Computed values

A Cl atom (bonded to Ru of the surface) of reacted SOCl2 (split into OS (on Ru) and 2 × Cl (on Ru)) on Ru(0001)-(2×2) with 0.25 ML of O in hcp sites (surface coverage 0.99 nm⁻²) was studied in RPBE ΔSCF on r2SCAN+rVV10 geometries (remark: not checked against measurements; other products may be lower), where its BE(Cl 2p3/2) + Φ(adsorbate-free surface) − BE(Cl 2p3/2, Cl bonded to S in SOCl₂ gas) equals -4.20 eV.
Within HSE06 ΔSCF on r2SCAN+rVV10 geometries, a Cl atom (in Cl3Hf; bonded to Hf; one of 3 alike) of reacted HfCl4 (split into Cl3Hf (on O) and Cl (on Si)) on amorphous SiO₂ after drying, with 1.4 free OH/nm² and exposed, strained Si centers (surface coverage 0.69 nm⁻²) (remark: not checked against measurements; one small patch, and a learned potential made the glass; the surface is metastable, as it has a lower form; other products may be lower) is found to have a Cl 2p3/2 core-level shift with respect to Hf-bound Cl in gaseous HfCl₄ of -0.73 eV.